compound, symmetry, theory, result
hcp Ar, -, r2SCAN+rVV10, electron density-of-states effective mass 0.55 m_e; effective density of states for electrons at T = 300 K 1e+19 cm⁻³; energy separation to the next conduction band 2.70 eV; effective hole mass 6.9 m_e; valence band DOS mass 14 m_e; effective valence band density of states (300 K) 1.3e+21 cm⁻³
LaRuSi, "P4/nmm, No. 129", r2SCAN, ρλ figure of merit along the worst transport axis 17.6 ×10⁻¹⁶ Ω m²